Computed values

Crystal  Space group  Theory  Lowest zone-center optical phonon frequency (negative if imaginary) [cm-1]
Ca2CdZnSe2S2  C2  PET-MAD-S 1.6 (machine-learned potential)  59.91